Simulation summary

Formula, Symmetry, Functional, Remark, Result
CdO₆Pt₃, Cmmm, r2SCAN, -, "κ_lat along the a axis at room temperature from the phonon Boltzmann equation in r2SCAN 39.71 W/(m K); κ_lat,b (300 K, BTE, r2SCAN) 33.21 W/(m K); κL,c(300 K) from DFT (r2SCAN) + phonon BTE 52.10 W/(m K); phonon mean free path at which the normalized cumulative κL reaches 0.5 (BTE with r2SCAN, T = 300 K) 170.5 nm; direction-averaged phonon thermal conductivity of the isotopically pure crystal at room temperature from the Boltzmann transport equation with r2SCAN 42.77 W/(m K); proportion of heat-carrying phonon scattering due to four-phonon interactions in an r2SCAN BTE calculation at room temperature 5.8 %"
Sr3(BO3)As, P63/mmc, r²SCAN+rVV10, -, "κ_lat along the a axis at room temperature from the phonon Boltzmann equation in r2SCAN 3.35 W/(m K); κ_lat,b (300 K, BTE, r2SCAN) 3.35 W/(m K); κL,c(300 K) from DFT (r2SCAN) + phonon BTE 2.91 W/(m K); phonon mean free path at which the normalized cumulative κL reaches 0.5 (BTE with r2SCAN, T = 300 K) 22.8 nm; direction-averaged phonon thermal conductivity of the isotopically pure crystal at room temperature from the Boltzmann transport equation with r2SCAN 3.26 W/(m K); proportion of heat-carrying phonon scattering due to four-phonon interactions in an r2SCAN BTE calculation at room temperature 6.9 %"
BrSbSr₂, R-3m, r²SCAN+rVV10, -, "κ_lat along the a axis at room temperature from the phonon Boltzmann equation in r2SCAN 0.95 W/(m K); κ_lat,b (300 K, BTE, r2SCAN) 0.95 W/(m K); κL,c(300 K) from DFT (r2SCAN) + phonon BTE 0.78 W/(m K); phonon mean free path at which the normalized cumulative κL reaches 0.5 (BTE with r2SCAN, T = 300 K) 6.4 nm; direction-averaged phonon thermal conductivity of the isotopically pure crystal at room temperature from the Boltzmann transport equation with r2SCAN 0.90 W/(m K); proportion of heat-carrying phonon scattering due to four-phonon interactions in an r2SCAN BTE calculation at room temperature 20.8 %"
Ga₂Mg₃S₆, R3, r2SCAN, -, "κ_lat along the a axis at room temperature from the phonon Boltzmann equation in r2SCAN 6.23 W/(m K); κ_lat,b (300 K, BTE, r2SCAN) 6.23 W/(m K); κL,c(300 K) from DFT (r2SCAN) + phonon BTE 6.16 W/(m K); phonon mean free path at which the normalized cumulative κL reaches 0.5 (BTE with r2SCAN, T = 300 K) 84.7 nm; direction-averaged phonon thermal conductivity of the isotopically pure crystal at room temperature from the Boltzmann transport equation with r2SCAN 6.26 W/(m K); proportion of heat-carrying phonon scattering due to four-phonon interactions in an r2SCAN BTE calculation at room temperature 7.7 %"
PuBr3-type dysprosium(III) chloride, -, r²SCAN+rVV10, -, "κ_lat along the a axis at room temperature from the phonon Boltzmann equation in r2SCAN 5.32 W/(m K); κ_lat,b (300 K, BTE, r2SCAN) 0.93 W/(m K); κL,c(300 K) from DFT (r2SCAN) + phonon BTE 3.27 W/(m K); phonon mean free path at which the normalized cumulative κL reaches 0.5 (BTE with r2SCAN, T = 300 K) 24.9 nm; direction-averaged phonon thermal conductivity of the isotopically pure crystal at room temperature from the Boltzmann transport equation with r2SCAN 3.20 W/(m K); proportion of heat-carrying phonon scattering due to four-phonon interactions in an r2SCAN BTE calculation at room temperature 6.7 %"
Ag₂BaS₄Sn, I222, r2SCAN, -, "κ_lat along the a axis at room temperature from the phonon Boltzmann equation in r2SCAN 0.81 W/(m K); κ_lat,b (300 K, BTE, r2SCAN) 0.53 W/(m K); κL,c(300 K) from DFT (r2SCAN) + phonon BTE 0.75 W/(m K); phonon mean free path at which the normalized cumulative κL reaches 0.5 (BTE with r2SCAN, T = 300 K) 19.2 nm; direction-averaged phonon thermal conductivity of the isotopically pure crystal at room temperature from the Boltzmann transport equation with r2SCAN 0.70 W/(m K); proportion of heat-carrying phonon scattering due to four-phonon interactions in an r2SCAN BTE calculation at room temperature 24.2 %"
RbGe3As3, Pnma, r2SCAN, -, "κ_lat along the a axis at room temperature from the phonon Boltzmann equation in r2SCAN 0.84 W/(m K); κ_lat,b (300 K, BTE, r2SCAN) 4.52 W/(m K); κL,c(300 K) from DFT (r2SCAN) + phonon BTE 0.35 W/(m K); phonon mean free path at which the normalized cumulative κL reaches 0.5 (BTE with r2SCAN, T = 300 K) 15.1 nm; direction-averaged phonon thermal conductivity of the isotopically pure crystal at room temperature from the Boltzmann transport equation with r2SCAN 1.99 W/(m K); proportion of heat-carrying phonon scattering due to four-phonon interactions in an r2SCAN BTE calculation at room temperature 9.9 %"
MgO₅Sn₂, Cmcm, r²SCAN+rVV10, -, "κ_lat along the a axis at room temperature from the phonon Boltzmann equation in r2SCAN 11.56 W/(m K); κ_lat,b (300 K, BTE, r2SCAN) 9.87 W/(m K); κL,c(300 K) from DFT (r2SCAN) + phonon BTE 11.11 W/(m K); phonon mean free path at which the normalized cumulative κL reaches 0.5 (BTE with r2SCAN, T = 300 K) 88.9 nm; direction-averaged phonon thermal conductivity of the isotopically pure crystal at room temperature from the Boltzmann transport equation with r2SCAN 10.96 W/(m K); proportion of heat-carrying phonon scattering due to four-phonon interactions in an r2SCAN BTE calculation at room temperature 10.9 %"
ordered MgGe₀.₅Si₀.₅N₂, Pmn2₁, r2SCAN, -, "κ_lat along the a axis at room temperature from the phonon Boltzmann equation in r2SCAN 74.91 W/(m K); κ_lat,b (300 K, BTE, r2SCAN) 44.97 W/(m K); κL,c(300 K) from DFT (r2SCAN) + phonon BTE 70.40 W/(m K); phonon mean free path at which the normalized cumulative κL reaches 0.5 (BTE with r2SCAN, T = 300 K) 250.1 nm; direction-averaged phonon thermal conductivity of the isotopically pure crystal at room temperature from the Boltzmann transport equation with r2SCAN 68.76 W/(m K); proportion of heat-carrying phonon scattering due to four-phonon interactions in an r2SCAN BTE calculation at room temperature 1.7 %"
CdLi₂S₄Sn, I-42m, r²SCAN+rVV10, -, "κ_lat along the a axis at room temperature from the phonon Boltzmann equation in r2SCAN 8.73 W/(m K); κ_lat,b (300 K, BTE, r2SCAN) 8.73 W/(m K); κL,c(300 K) from DFT (r2SCAN) + phonon BTE 4.54 W/(m K); phonon mean free path at which the normalized cumulative κL reaches 0.5 (BTE with r2SCAN, T = 300 K) 65.4 nm; direction-averaged phonon thermal conductivity of the isotopically pure crystal at room temperature from the Boltzmann transport equation with r2SCAN 7.62 W/(m K); r2SCAN+rVV10 four-phonon scattering fraction for heat-carrying modes at room temperature 15.2 %"
KNdO₃Pd, C2/m, r2SCAN, -, "κ_lat along the a axis at room temperature from the phonon Boltzmann equation in r2SCAN 5.73 W/(m K); κ_lat,b (300 K, BTE, r2SCAN) 5.49 W/(m K); κL,c(300 K) from DFT (r2SCAN) + phonon BTE 1.69 W/(m K); phonon mean free path at which the normalized cumulative κL reaches 0.5 (BTE with r2SCAN, T = 300 K) 36.3 nm; direction-averaged phonon thermal conductivity of the isotopically pure crystal at room temperature from the Boltzmann transport equation with r2SCAN 4.29 W/(m K); proportion of heat-carrying phonon scattering due to four-phonon interactions in an r2SCAN BTE calculation at room temperature 7.8 %"
digallium pentatelluride, I4/m, r²SCAN+rVV10, -, "κ_lat along the a axis at room temperature from the phonon Boltzmann equation in r2SCAN 2.54 W/(m K); κ_lat,b (300 K, BTE, r2SCAN) 2.54 W/(m K); κL,c(300 K) from DFT (r2SCAN) + phonon BTE 4.27 W/(m K); phonon mean free path at which the normalized cumulative κL reaches 0.5 (BTE with r2SCAN, T = 300 K) 55.8 nm; direction-averaged phonon thermal conductivity of the isotopically pure crystal at room temperature from the Boltzmann transport equation with r2SCAN 3.17 W/(m K); proportion of heat-carrying phonon scattering due to four-phonon interactions in an r2SCAN BTE calculation at room temperature 7.3 %"
Ga₄GeSb₂Se, I-42m, r²SCAN+rVV10, -, "κ_lat along the a axis at room temperature from the phonon Boltzmann equation in r2SCAN 10.22 W/(m K); κ_lat,b (300 K, BTE, r2SCAN) 10.22 W/(m K); κL,c(300 K) from DFT (r2SCAN) + phonon BTE 9.35 W/(m K); phonon mean free path at which the normalized cumulative κL reaches 0.5 (BTE with r2SCAN, T = 300 K) 100.2 nm; direction-averaged phonon thermal conductivity of the isotopically pure crystal at room temperature from the Boltzmann transport equation with r2SCAN 10.11 W/(m K); proportion of heat-carrying phonon scattering due to four-phonon interactions in an r2SCAN BTE calculation at room temperature 11.0 %"
Cd₂GeSe₄, I-4, r²SCAN+rVV10, -, "κ_lat along the a axis at room temperature from the phonon Boltzmann equation in r2SCAN 4.12 W/(m K); κ_lat,b (300 K, BTE, r2SCAN) 4.12 W/(m K); κL,c(300 K) from DFT (r2SCAN) + phonon BTE 2.57 W/(m K); phonon mean free path at which the normalized cumulative κL reaches 0.5 (BTE with r2SCAN, T = 300 K) 69.2 nm; direction-averaged phonon thermal conductivity of the isotopically pure crystal at room temperature from the Boltzmann transport equation with r2SCAN 3.69 W/(m K); proportion of heat-carrying phonon scattering due to four-phonon interactions in an r2SCAN BTE calculation at room temperature 11.2 %"
NaInS2, R-3m, r2SCAN, -, "κ_lat along the a axis at room temperature from the phonon Boltzmann equation in r2SCAN 3.37 W/(m K); κ_lat,b (300 K, BTE, r2SCAN) 3.37 W/(m K); κL,c(300 K) from DFT (r2SCAN) + phonon BTE 1.90 W/(m K); phonon mean free path at which the normalized cumulative κL reaches 0.5 (BTE with r2SCAN, T = 300 K) 12.0 nm; direction-averaged phonon thermal conductivity of the isotopically pure crystal at room temperature from the Boltzmann transport equation with r2SCAN 2.88 W/(m K); proportion of heat-carrying phonon scattering due to four-phonon interactions in an r2SCAN BTE calculation at room temperature 9.4 %"
KGdS2, R-3m, r2SCAN, without scattering by spins, "κ_lat along the a axis at room temperature from the phonon Boltzmann equation in r2SCAN 5.24 W/(m K); κ_lat,b (300 K, BTE, r2SCAN) 5.24 W/(m K); κL,c(300 K) from DFT (r2SCAN) + phonon BTE 2.35 W/(m K); direction-averaged phonon thermal conductivity of the isotopically pure crystal at room temperature from the Boltzmann transport equation with r2SCAN 4.34 W/(m K); LTC in the direction of easiest heat flow at room temperature from the phonon Boltzmann equation at the r2SCAN level 5.24 W/(m K)"
B₂CaO₆Sn, R-3, r2SCAN, -, "κ_lat along the a axis at room temperature from the phonon Boltzmann equation in r2SCAN 12.92 W/(m K); κ_lat,b (300 K, BTE, r2SCAN) 12.92 W/(m K); κL,c(300 K) from DFT (r2SCAN) + phonon BTE 7.66 W/(m K); phonon mean free path at which the normalized cumulative κL reaches 0.5 (BTE with r2SCAN, T = 300 K) 54.1 nm; direction-averaged phonon thermal conductivity of the isotopically pure crystal at room temperature from the Boltzmann transport equation with r2SCAN 11.48 W/(m K); proportion of heat-carrying phonon scattering due to four-phonon interactions in an r2SCAN BTE calculation at room temperature 4.1 %"
SbSi, C2/m, r²SCAN+D4, -, "κ_lat along the a axis at room temperature from the phonon Boltzmann equation in r2SCAN 3.95 W/(m K); κ_lat,b (300 K, BTE, r2SCAN) 25.02 W/(m K); κL,c(300 K) from DFT (r2SCAN) + phonon BTE 5.79 W/(m K); proportion of heat-carrying phonon scattering due to four-phonon interactions in an r2SCAN BTE calculation at room temperature 7.0 %; phonon mean free path at which the normalized cumulative κL reaches 0.5 (BTE with r2SCAN, T = 300 K) 98.0 nm; direction-averaged phonon thermal conductivity of the isotopically pure crystal at room temperature from the Boltzmann transport equation with r2SCAN 12.58 W/(m K)"
S₄SnSr₂, Ama2, r2SCAN, -, "κ_lat along the a axis at room temperature from the phonon Boltzmann equation in r2SCAN 0.50 W/(m K); κ_lat,b (300 K, BTE, r2SCAN) 0.46 W/(m K); κL,c(300 K) from DFT (r2SCAN) + phonon BTE 0.59 W/(m K); phonon mean free path at which the normalized cumulative κL reaches 0.5 (BTE with r2SCAN, T = 300 K) 3.0 nm; direction-averaged phonon thermal conductivity of the isotopically pure crystal at room temperature from the Boltzmann transport equation with r2SCAN 0.52 W/(m K); proportion of heat-carrying phonon scattering due to four-phonon interactions in an r2SCAN BTE calculation at room temperature 19.2 %"
L-LiO₈Ta₃, -, r2SCAN, -, "κ_lat along the a axis at room temperature from the phonon Boltzmann equation in r2SCAN 3.04 W/(m K); κ_lat,b (300 K, BTE, r2SCAN) 3.97 W/(m K); κL,c(300 K) from DFT (r2SCAN) + phonon BTE 2.99 W/(m K); phonon mean free path at which the normalized cumulative κL reaches 0.5 (BTE with r2SCAN, T = 300 K) 32.1 nm; direction-averaged phonon thermal conductivity of the isotopically pure crystal at room temperature from the Boltzmann transport equation with r2SCAN 3.29 W/(m K); proportion of heat-carrying phonon scattering due to four-phonon interactions in an r2SCAN BTE calculation at room temperature 5.8 %"
Cu₂GeS₂Te, Imm2, r2SCAN, -, "κ_lat along the a axis at room temperature from the phonon Boltzmann equation in r2SCAN 7.09 W/(m K); κ_lat,b (300 K, BTE, r2SCAN) 5.25 W/(m K); κL,c(300 K) from DFT (r2SCAN) + phonon BTE 5.08 W/(m K); phonon mean free path at which the normalized cumulative κL reaches 0.5 (BTE with r2SCAN, T = 300 K) 122.6 nm; direction-averaged phonon thermal conductivity of the isotopically pure crystal at room temperature from the Boltzmann transport equation with r2SCAN 5.87 W/(m K); proportion of heat-carrying phonon scattering due to four-phonon interactions in an r2SCAN BTE calculation at room temperature 15.5 %"
delafossite copper scandium oxide, R-3m, r2SCAN, -, "κ_lat along the a axis at room temperature from the phonon Boltzmann equation in r2SCAN 19.24 W/(m K); κ_lat,b (300 K, BTE, r2SCAN) 19.24 W/(m K); κL,c(300 K) from DFT (r2SCAN) + phonon BTE 28.85 W/(m K); phonon mean free path at which the normalized cumulative κL reaches 0.5 (BTE with r2SCAN, T = 300 K) 70.8 nm; direction-averaged phonon thermal conductivity of the isotopically pure crystal at room temperature from the Boltzmann transport equation with r2SCAN 22.89 W/(m K); proportion of heat-carrying phonon scattering due to four-phonon interactions in an r2SCAN BTE calculation at room temperature 19.0 %"
ordered AgInSe₀.₅S₁.₅, C2, r²SCAN+rVV10, -, "κ_lat along the a axis at room temperature from the phonon Boltzmann equation in r2SCAN 0.62 W/(m K); κ_lat,b (300 K, BTE, r2SCAN) 0.44 W/(m K); κL,c(300 K) from DFT (r2SCAN) + phonon BTE 0.58 W/(m K); phonon mean free path at which the normalized cumulative κL reaches 0.5 (BTE with r2SCAN, T = 300 K) 3.5 nm; direction-averaged phonon thermal conductivity of the isotopically pure crystal at room temperature from the Boltzmann transport equation with r2SCAN 0.54 W/(m K); proportion of heat-carrying phonon scattering due to four-phonon interactions in an r2SCAN BTE calculation at room temperature 36.5 %"
GeNaTe₂, P-1, r2SCAN, -, "κ_lat along the a axis at room temperature from the phonon Boltzmann equation in r2SCAN 0.49 W/(m K); κ_lat,b (300 K, BTE, r2SCAN) 0.63 W/(m K); κL,c(300 K) from DFT (r2SCAN) + phonon BTE 0.93 W/(m K); phonon mean free path at which the normalized cumulative κL reaches 0.5 (BTE with r2SCAN, T = 300 K) 18.4 nm; direction-averaged phonon thermal conductivity of the isotopically pure crystal at room temperature from the Boltzmann transport equation with r2SCAN 0.77 W/(m K); proportion of heat-carrying phonon scattering due to four-phonon interactions in an r2SCAN BTE calculation at room temperature 13.3 %"